Calculations on SrPd2O6 [P-31m] with PET-OMat-S (machine-learned potential) yield an elastic tensor component C$_{44}$ of 35.18 GPa, a Hill-averaged Poisson ratio of 0.334, an isotropic aggregate V$_{P}$ of 5.045 km/s, a S-wave velocity of the polycrystalline material of 2.519 km/s and a Debye temperature Θ$_{D}$ from the average sound velocity of 346.7 K. With r2SCAN+D3(BJ), we obtain for trigonal Pt3 S6 Se4 V2 [P3m1] an electronic DOS in a window of about ±0.4 eV centered on the Fermi energy of 0.360 states/eV per atom, a spin polarization near the Fermi level of 70.00 % and a maximum site-projected spin moment of 1.454 μB. Calculations on monoclinic C$_{3}$H$_{6}$N$_{2}$S [P2$_{1}$/c] (external pressure of 0.5 GPa) with PET-OMAD-S+D3(BJ) (machine-learned potential) yield a minimum optical phonon frequency ω$_{min}$ at the Γ point (imaginary modes negative) of 44.08 cm^-1. With HSE12s, we obtain for cubic antiperovskite Ca$_{3}$SnO (ε_[111] = -1.5%, uniaxial) (remark: doubtful) a computed VBM–CBM gap of 0.37 eV. Calculations on Hf4CB [I41md] with HSE06 (remark: doubtful: it includes the strain energy of another functional's geometry) yield a ΔE$_{f}$ of -0.52 eV atom⁻¹. With PBEsol, we obtain for orthorhombic Ag2 Ba1 Cu2 Eu1 Ge4 [C222] a magnetic moment per atom of 0.68 Bohr magnetons per atom. With PBEsol, we obtain for rhombohedral Ag1 O2 Sb1 [R-3m] a V/N of 15.2 Å³ per atom. Calculations on cubic Cd1 S4 Y2 [Fd-3m] (keeping the Sc$_{2}$CdS$_{4}$ lattice) with revTPSS yield a computed VBM–CBM gap of 1.03 eV. Calculations on tetragonal Pb1 Si1 [I-4m2] with PET-OMat-S (machine-learned potential) yield a V/N of 24.5 Å³ per atom. Calculations on orthorhombic Ir2 Mo1 Ru4 W1 [Amm2] with r²SCAN yield a minimum optical phonon frequency ω$_{min}$ at the Γ point (imaginary modes negative) of 106.0 cm^-1. With LDA, we obtain for triclinic C$_{26}$H$_{26}$Br$_{2}$N$_{2}$Se$_{3}$ [P-1] (remark: doubtful: it includes the strain energy of another functional's geometry) a ΔE$_{f}$ of -0.01 eV atom⁻¹. With r2SCAN-L, we obtain for SnAu2H8 [P-1] (-0.8% uniaxial strain along [100]) a computed VBM–CBM gap of 0.00 eV. Calculations on tetragonal Be1 Mn3 Te4 [P-4m2] (+2.25% strain along [110], no Poisson relaxation) with HSE06 yield a maximum site-projected spin moment of 4.482 μB. Calculations on orthorhombic B3 C2 Gd2 [Cmmm] (ε_[001] = +0.75%, uniaxial) with PBEsol+U yield a magnetic moment per atom of 2.06 Bohr magnetons per atom. Calculations on monoclinic Mg1 Pb3 S4 [C2/m] (-1% isotropic strain within the (001) plane) with LDA yield a direction-averaged hole mass m$_{h}$ (harmonic mean) of 0.220 m_0. Calculations on cubic Fe1 Ir3 [Pm-3m] (keeping the UIr$_{3}$ lattice) with HSE06 yield a compression modulus of 144 GPa.